{"formula": "Ir3Co11", "sg": "P-6m2", "xc": "MACE-MPA-0 (machine-learned potential)", "K0 [GPa]": 241}
{"formula": "HfTa3Si2", "sg": "Fmm2, #42", "case": "(110) surface, film 8.8 angstroms in thickness", "xc": "HISS+SOC", "E_vac − EF [eV]": 3.97}
{"formula": "ScAg8", "sg": "I4/mmm", "case": "(110) surface, 6.1 Å film", "xc": "DFT-r2SCAN", "surface energy [J/m^2]": 0.93}
{"formula": "BaYP2O8", "sg": "P-3m1, #164", "xc": "MS0", "density of states within about 0.4 eV of the Fermi energy [states/eV per atom]": 0.773}
{"formula": "Na3Pt10Si5", "sg": "R32, #155", "case": "Au_Pt (site 1 of 3), 1 out of 20", "xc": "DFT-r2SCAN", "a-axis lattice constant [Å]": 10.25, "c-axis lattice parameter [Å]": 10.15, "mean distance between the dopant and its 3 nearest neighbours [Å]": 2.658, "lattice volume change on a per-atom basis [%]": 0.976}
{"formula": "FrNa2SbS4", "sg": "I-42m, #121", "xc": "DFT-r2SCAN", "mean atomic volume [Å³/atom]": 30.9}
{"formula": "Nb4MnMo", "sg": "P2/m, #10", "xc": "DFT-r2SCAN", "a-axis lattice constant [Å]": 4.485, "lattice parameter b [Å]": 4.484, "c-axis lattice parameter [Å]": 5.374, "crystallographic density Dx [g/cm3]": 8.836, "⟨dNN⟩ [Å]": 2.721, "average bond length from Mn to its 8 closest atoms [Å]": 2.721}
{"formula": "TaTi2O6", "sg": "P42/mnm, #136", "xc": "r²SCAN+D3(BJ)-ATM", "mean atomic volume [Å³/atom]": 10.9}
{"formula": "Ta3NbMn2", "case": "(110)-oriented slab, ~9 Å thick ({110} of the parent cubic lattice), outermost Mn replaced by Ti", "xc": "DFT-HSE06", "E_vac − EF [eV]": 4.98}
{"formula": "Sr2AsI", "sg": "R-3m, #166", "case": "(11-20) surface, film 9.1 angstroms in thickness", "xc": "DFT-r2SCAN", "surface energy [J/m^2]": 0.67}
{"formula": "2H-tungsten(IV) selenide", "sg": "P63/mmc, #194", "xc": "r²SCAN+rVV10", "calculated largest eigenvalue gap in the neighborhood of the Fermi level [eV]": 1.122, "calculated gap between the highest occupied and lowest unoccupied levels [eV]": 1.122, "experiment": "band gap = 1.2 eV (indirect)"}
{"formula": "MgZrSb2", "sg": "P-3m1", "case": "Ag substituting for Mg, 1 in 9", "xc": "DFT-PBEsol", "ΔE_sub [eV]": 0.90}
{"formula": "Sr5Ga2Al3Sn", "sg": "P-6m2, #187", "xc": "HLE17", "density of states within about 0.4 eV of the Fermi energy [states/eV per atom]": 0.352}
{"formula": "Ca6Mg2N", "sg": "Fm-3m, #225", "xc": "rMS-RPBEl", "density of states within about 0.4 eV of the Fermi energy [states/eV per atom]": 0.752}
{"formula": "Cs3HSe2O8", "sg": "C2/m, #12", "xc": "DFT-r2SCAN", "formation energy from the elements [eV atom⁻¹]": -1.39}
{"formula": "ScAg8Zn2", "sg": "C2/m, #12", "case": "(110) surface, film 7.9 angstroms in thickness", "xc": "DFT-PBEsol", "density of states within about 0.2 eV of the Fermi energy [states/eV per atom]": 0.449}
{"formula": "ScVF6", "sg": "Fm-3m", "xc": "r²SCAN+rVV10", "remark": "doubtful: the cells may be in different spin or electronic states, so their differences needn't come from the stated change", "density of states within about 0.4 eV of the Fermi energy [states/eV per atom]": 0.500}
{"formula": "CsInBiH", "sg": "P3m1", "xc": "MVS", "directionally averaged hole effective mass (harmonic mean) [m_e]": 0.159}
{"formula": "Zr3Ni2Si4", "sg": "C2/m, #12", "case": "(110) surface, film 10.8 angstroms in thickness", "xc": "HSE12s", "E_vac − EF [eV]": 3.65}
{"formula": "Li2O (lithia)", "sg": "P42/mnm, #136", "xc": "GW (G0W0 from r²SCAN)", "calculated smallest valence-to-conduction band gap at the same k-point [eV]": 5.726}
{"formula": "Ta4Mo", "sg": "I4/m, #87", "case": "(100) surface, film 18.2 angstroms in thickness", "xc": "DFT-HSE06", "remark": "doubtful: it includes the strain energy of another functional's geometry", "surface energy [J/m^2]": 3.12}
{"formula": "Ca2NCl (calcium nitride chloride)", "sg": "P63/mmc, #194", "case": "neutral V_N, simulation box of 32 atoms", "xc": "DFT (LDA)", "remark": "doubtful", "M_tot per cell [μB]": 0.000, "maximum site-projected spin moment [μB]": 0.000}
{"formula": "δ-AuSn", "case": "vanadium-on-Au substitution, 1 out of 16", "xc": "PBEsol+DMFT", "largest lasting magnetic moment of any d shell in the paramagnetic regime [μB]": 3.001, "maximum instantaneous local moment of a d shell [μB]": 3.287}
{"formula": "Ru2ZnAl3", "sg": "P4/mmm", "case": "(110) surface, 8.8 Å film", "xc": "DFT-r2SCAN", "density of states within about 0.2 eV of the Fermi energy [states/eV per atom]": 0.329}